crystal & space group & case & method & remark & result \\
\hline
V_Ga near the interface of HfO₂ with the (0001) face of GaN & - & GaN side of interface 1, 6.1 Å in, Ga-face GaN(0001) in contact with HfO₂, bonded to 4 N, E_F at VBM of GaN, against α-Ga & HSE06 & one site in one model; the defect moves or rebonds away from this site; a hybrid's energy for a metal is a doubtful reference; not checked against measurements & E^f (q = +3) 4.58 eV; E^f (q = +2) 5.81 eV \\
the reaction CH3OH* → CH3* + OH* on Mo(110) precovered with 1.7 C6H6 per nm² & - & 1.75 nm² cell & harmonic transition-state theory on RPBE//rev-vdW-DF2 & the program warned about an electronic state; any barrier to entering the layer is left out & log10 of the unblocked reaction probability per gas-surface encounter at 300 °C (no blocking by the layer) -10.6 \\
amorphous SiO₂ surface with 4.1 OH groups per nm² & - & band of the Si-O stretch of OH bonded to Si (mixed with the bend of OH bonded to Si; motion of the slab's own bonds; one mode per cell) at the reacting site after the step O-H* + (O)2MoCl3* → (O)3MoCl2* + HCl (earlier: MoCl5 binds at O-H and loses Cl as HCl, then the grafted group loses Cl as HCl to another O-H), computational cell 1.5 nm² in area & r2SCAN+rVV10 & not checked against measurements; one small patch, and a learned potential made the glass; the product may have lower forms & IR intensity per cell with the field normal to the surface 62 km/mol \\
polar orthorhombic (Pca21) ZrO₂ with Er on 6.25% of the cation sites and compensating vacancies on 1.56% of the O sites & - & (111)-oriented film at -2% epitaxial strain, biaxial, one Zr₃₀Er₂O₆₃ special quasirandom structure, uniform switching through the t-phase & LDA & not checked against measurements & switching barrier E_b 21.6 meV per formula unit; energy of the switched state referenced to the as-built state, dopants staying on the same sites 11.4 meV per formula unit; spontaneous polarization P_s (half the switched charge along c) 52.2 μC cm⁻² \\
amorphous Ga-Zn mixed oxide with a molar Ga-to-Zn ratio of 1:5 & - & O atom (bonded to 1 Ga and 2 Zn; 2.68 Å from the defect) at interstitial H (charge -1; as a hydroxyl; nearest metals Zn at 2.4 Å, Zn at 2.4 Å, Zn at 2.5 Å, Ga at 2.6 Å and Zn at 2.8 Å) & r2SCAN & such values missed their lab check; a learned potential made the glass; metals trap two of the electrons, and in HSE06 such forms are almost never as stable as charge +1 & ¹⁷O quadrupole coupling C_Q (eQV_zz/h) 4.17 MHz; electric-field-gradient (EFG) asymmetry η 0.03 \\
Al(C₂H₅)Cl* dissociating to AlCl* + C₂H₅* on Al/Cu-terminated θ-CuAl₂ (101) & - & - & harmonic transition-state theory on rev-vdW-DF2 & this method missed its lab check on barriers & base-10 logarithm of the forward reaction rate constant in s⁻¹ at 200 °C 4.4; base-10 logarithm of the forward reaction rate constant in s⁻¹ at 300 °C 5.8; base-10 logarithm of the forward reaction rate constant in s⁻¹ at 400 °C 6.8; log10 k_b (s⁻¹ per site, unit coverages) at 300 °C 6.3 \\
InAl7N8 & Cm & Pd on Al's site, an ordered alloy, on the 2a site with 4 N neighbours at a mean 1.91 Å & r2SCAN with HSE06 band edges & - & ZPL for capture of a valence-band hole (initial charge state -1) 2.40 eV; reorganization energy for hole capture by the q = -1 defect 0.46 eV; ⟨ħω⟩ (h⁺ capture, initial q = -1) 72 meV; Huang–Rhys factor S (lower bound, hole capture, q = -1) 6.5; crossing-point barrier for nonradiative multiphonon hole capture by the center in charge state -1 2.02 eV; emission FWHM at 300 K for hole capture in charge state -1 0.46 eV \\
Hf(NMe2)4/Au(111) & - & molecular adsorbate, areal density 0.86 nm⁻² & vdW-DF2 & the same calculation in r2SCAN+rVV10 missed its lab check; the real surface's reconstruction is left out & electronic adsorption energy ΔE_ads, exothermic negative -1.04 eV \\
hydroxylated tetragonal SrTiO3(001), SrO-ended, with 3.3 OH that bridge two Sr and 3.3 lattice OH per nm² & - & band of the bend of OH bonded to two Sr (mixed with the Ti-O stretch of OH bonded to two Sr and Ti; skeletal bend at OH bonded to two Sr and Ti; 5 modes per cell), computational cell 1.2 nm² in area & r2SCAN+rVV10 & the real surface's full reconstruction is left out & contribution of the assigned motion to the band 68 % \\
W-doped 2H-MoS₂ (P63/mmc) with 4.17% of Mo sites substituted (7.7×10²⁰ cm⁻³) & - & neutral dopants periodically arranged in the layered bulk, cell fixed to the undoped r2SCAN+rVV10 one, spin-orbit interaction omitted & r2SCAN on r2SCAN+rVV10 geometries & not checked against measurements & number of free charge carriers in the host bands per impurity atom 0.00 \\
titanium diboride & P6/mmm & Os hopping between interstitial positions & PBEsol on r2SCAN geometries & not checked against measurements; may not be converged with the cell's size & formation energy of the highest transition state for Os migration, referenced to bulk Os 12.82 eV \\
one Cl atom replacing one O atom in amorphous In-Zn oxide (In:Zn atomic ratio 1:2) & - & on a host O site, original nearest neighbours Zn (1.96 Å), Zn (2.03 Å), In (2.06 Å) and In (2.46 Å) & HSE06 & a learned potential made the glass; not checked against measurements; one site in one model; one of its charges may have a lower form; the ion has left its site, so it's more like an interstitial near a neutral vacancy; includes a lasting rearrangement of the glass & E_c − ε(+/-) -0.57 eV \\
La,H-codoped monoclinic HfO₂ (P21/c) with La on 6.25% of cation sites and H on 3.12% of anion sites & - & fully relaxed Hf₃₀La₂O₆₂H₂ supercell, one special quasi-random structure & r2SCAN+rVV10 & not checked against measurements & mean optical dielectric constant 4.61 \\
β-gallia & - & Be_Ga, tetrahedrally coordinated Ga site, charge state +1, free-carrier scattering neglected, defect concentration 1 × 10²⁰ cm⁻³ & PBEsol (partly with r2SCAN force constants) + T-matrix and Boltzmann transport & the same calculation in r2SCAN missed its lab check on dopants that give free carriers; the defect's scattering is probably a little low & average phonon-defect scattering rate at 1.5 THz due to force-constant changes only 9.5 ns⁻¹; average phonon-defect scattering rate at 2 THz due to force-constant changes only 55 ns⁻¹; average phonon-defect scattering rate at 3 THz due to force-constant changes only 69 ns⁻¹; average phonon-defect scattering rate at 4 THz due to force-constant changes only 79 ns⁻¹; average phonon-defect scattering rate at 6 THz due to force-constant changes only 120 ns⁻¹ \\
pristine (110) facet of Ta & - & ordered monolayer of the alcohol C12H26O (R-OH → RO* + ½ H2, R = dodecyl), surface density 3.72 molecules per nm², 2 in each cell & BEEF-vdW on rev-vdW-DF2 geometries & this kind of calculation missed its lab check; such changes were mostly too negative & ΔWF upon coating -2.06 eV \\
Cr-doped antipolar orthorhombic Pbca Hf₀.₅Zr₀.₅O₂ with 18.8% Cr on the cation sites and 4.69% charge-compensating O vacancies on the O sites & - & fully relaxed Hf₁₃Zr₁₃Cr₆O₆₁ supercell, one special quasi-random structure & PBEsol & not checked against measurements & energy above the polar orthorhombic phase (Pca2_1) 22.5 meV per formula unit \\
short-circuited Ru(0001)/Pca2_1-Hf₀.₅Zr₀.₅O₂(111)/Ru(0001) heterostructure & - & 6 cation planes thick, ordered alloy, hcp Ru strained to fit the film, abrupt single-domain model, polarization counted from cubic fluorite, with Sc in place of all the outermost cations and 1/2 O removed for each outermost cation at its top interface, polarized toward the top interface & TASK on r2SCAN+rVV10 geometries & the same calculation in HSE06 missed its lab check & Φ_n (P pointing away from the interface) 2.16 eV; φ_Bn at the interface where P points from the film into the electrode 2.50 eV; hole barrier Φ_h at the interface with negative bound polarization charge 3.13 eV; hole Schottky barrier height with polarization pointing toward the interface 2.79 eV \\
amorphous HfO₂ with 6.7 OH per 100 Å², then with 6.7 OH per 100 Å² replaced by Cl & - & recoil ejection of HfCl from the surface, HfCl given 15.26 eV along the outward surface normal as one unit, bound by 2 Hf-O and 3 Hf-Cl bonds, Hf 2.37 Å beneath the top atom, 1.19 nm² cell, T = 0 K, one MD run, leaving fragment counted as the kicked atoms and any ligands that stayed on them, without those that detached & r2SCAN molecular dynamics & a learned potential made the glass & spin moment integrated in the departing fragment's atomic spheres at 15.14 fs 0.00 μB; spin moment integrated in the departing fragment's atomic spheres at 31.43 fs 0.00 μB; spin moment integrated in the departing fragment's atomic spheres at 48.28 fs 0.00 μB; spin moment integrated in the departing fragment's atomic spheres at 68.64 fs 0.00 μB; spin moment integrated in the departing fragment's atomic spheres at 95.64 fs 0.00 μB; spin moment integrated in the departing fragment's atomic spheres at 126.54 fs 0.00 μB \\
pristine copper (100) substrate & - & Co atom (in C6H5CoO; bonded to 6 C, and to 4 Cu of the surface) of the adsorbed product of the step CoCp(CO)2 → Co(C5H5)(CO)* + CO*, adsorbate coverage of 0.99 per nm² & RPBE ΔSCF on r2SCAN+rVV10 geometries & not checked against measurements; the product may have lower forms; less sure for a transition metal in a compound & core-level Co 2p3/2 binding-energy shift (relative to Co bonded to 7 C in gaseous CoCp(CO)2, after adding the adsorbate-free surface's work function) -3.23 eV \\
bulk GaSb (F-43m) in which Si substitutes for 6.25% of the Ga (N_Si = 1.1×10²¹ cm⁻³) & - & ordered neutral dopants, r2SCAN+rVV10 lattice parameters of the pristine host, spin-orbit coupling neglected & LAK on r2SCAN geometries & the same calculation in HSE06 missed its lab check & calculated Δ(E_C − E_V) on doping for the host-like band edges -0.095 eV \\
3C-carborundum & F4̄3m & Ni_C, charge state q = 0 & PBEsol (partly with r2SCAN force constants) + T-matrix & not checked against measurements; from a small supercell, whose images affect the defect strongly; the force constants are rough & first (lowest) phonon-scattering resonance frequency, from phase shifts, whether sharp or broad 2.7 THz \\
reaction Ir(CH2CHCHCH2)(Cp)* + O* → Ir(CH2CHCCH2)(Cp)* + OH* on Ir(111) precovered with 7.4 O per nm² & - & slab area 1.61 × 10⁻¹⁴ cm² per cell & harmonic transition-state theory on r2SCAN+rVV10//rev-vdW-DF2 & the same calculation in rev-vdW-DF2 missed its lab check on clean surfaces' barriers; the barrier may be too high, as the path starts above the reactants' lowest state; a lower path, on which other bonds change too, may exist; may be too fast, as any rise to the separated fragments isn't counted & 200 °C forward rate constant per site at unit coverages, log10(k/s⁻¹) -2.3; 300 °C forward rate constant per site at unit coverages, log10(k/s⁻¹) 0.5; 400 °C forward rate constant per site at unit coverages, log10(k/s⁻¹) 2.6 \\
amorphous Ga-Zn oxide (Ga:Zn = 1:1) & - & O atom (bonded to 2 Ga and 2 Zn; 3.78 Å from the defect) at interstitial H (charge +1; as a hydroxyl; nearest metals Zn at 2.5 Å, Ga at 2.5 Å, Ga at 2.5 Å, Ga at 2.6 Å and Zn at 2.8 Å) & LAK on r2SCAN geometries & such values missed their lab check; a learned potential made the glass; includes a lasting rearrangement of the glass & ¹⁷O quadrupole coupling C_Q (eQV_zz/h) 2.23 MHz \\
diplatinum silicide & I4/mmm & freestanding 0.92-nm-diameter nanowire oriented along the [110] direction, 24 atoms per unit cell, composition Pt₁₆Si₈, T = 300 K, transport along the wire axis & RPBE on rescaled r2SCAN geometries & not checked against measurements & ballistic conductance for a Fermi level shift of -0.2 eV 3.67 G₀; ballistic conductance for a Fermi level shift of -0.1 eV 2.55 G₀; ballistic conductance for a Fermi level shift of +0.1 eV 3.09 G₀; ballistic conductance for a Fermi level shift of +0.2 eV 3.99 G₀ \\
H interstitial defect near the Al₂O₃–In₀.₅Ga₀.₅As(110) interface & - & 0.1 Å into the In0.5Ga0.5As from interface 2, the lower (110) face of In0.5Ga0.5As against Al2O3, bonded to 1 As at charge +1, bonded to 1 Ga at charge -1, Fermi level at the VBM of In0.5Ga0.5As, against H2 molecules & HISS & one site in one model; its depth differs with its charge; not checked against measurements & E^f (q = +1) -0.25 eV \\
a-In–Ga–Zn–O with cation ratio In:Ga:Zn = 3:1:1 & - & Zn atom (bonded to 4 O; 3.51 Å from the defect) at interstitial H (charge +1; as a hydroxyl; nearest metals In at 2.6 Å, Ga at 2.7 Å, In at 2.7 Å, In at 2.9 Å and In at 3.0 Å) & LAK on r2SCAN geometries & such values missed their lab check; a learned potential made the glass; the sign means little, as η is near 1 & C_Q(⁶⁷Zn) -26.6 MHz \\
bare AlN(10-10) & - & band of the C-H stretch of CH3 bonded to N (the 5th highest in wavenumber of 6 such; one mode per cell) at the reacting site after the step Hf(NMe2)4 → Hf(NMe2)3* + NMe2*, 0.9 nm² cell & r2SCAN+rVV10 & not checked against measurements; the product may have lower forms & IR intensity per cell with the field normal to the surface 0.8 km/mol \\
Mg/Nb co-substituted Pca2₁ HfO₂ (Mg on 3.12% of cation sites, Nb on 6.25% of cation sites) & - & stress-free, one Hf₂₉Nb₂MgO₆₄ SQS, monodomain, 1 = long axis, 3 = polarization direction with fluorite as the nonpolar reference & r2SCAN+rVV10 & not checked against measurements & piezoelectric coefficient d33 -2.0 pm/V; piezoelectric coefficient d31 -3.2 pm/V; piezoelectric coefficient d32 -1.9 pm/V; piezoelectric coefficient d15 -2.8 pm/V; piezoelectric coefficient d24 6.9 pm/V; film piezoelectric modulus d33,f under substrate clamping, along c -3.55 pm/V \\
oxygen-assisted abstraction (CH₃)₃CNH₂* + O* → CH₃C(CH₂)(CH₃)NH₂* + OH* on Ru(0001) precovered with 9.8 O per nm² & - & slab area 1.02 × 10⁻¹⁴ cm² per cell & rev-vdW-DF2 & this method missed its lab check on clean surfaces' barriers & E_a relative to separately adsorbed reactants 1.71 eV; change in transition-state energy from the clean surface, with both energies relative to the gas 0.95 eV \\
bare α-Al2O3(0001) & - & reaction SiH2(NHtBu)2 → SiH2(NHtBu)* + NHtBu* (dissociative adsorption), 1.37 nm² cell & RPBE//r2SCAN+rVV10 & r2SCAN+rVV10 missed its lab check on barriers & activation energy E_a measured from the adsorbed state 0.57 eV; ΔE‡ relative to separated reactants -0.47 eV \\
antimony-doped silicon cluster model SiF₃–SbH₂ undergoing Si–Sb bond cleavage by HF₂⁻ (aq) & - & 3 additional explicit water molecules, 1 M etchant, associative mechanism & ωB97M-V/C-PCM//B3LYP-D4 & this method missed its lab check; the vibrations don't confirm a saddle & TS3 free energy vs. free reactants (Si-Sb bond rupture, 25 °C) -1.8 kJ/mol \\
single Ti atom on free-standing ML 1T-ZrS₂ with a top-bottom S vacancy pair at the shortest possible separation & - & activated state for permeation through the membrane & r2SCAN+rVV10 & - & perpendicular distance from the mid-plane of the sheet 1.38 Å; Bader charge of Ti 1.26 e; Hirshfeld atomic spin moment, Ti 1.03 μB; net spin moment 0.0 μB \\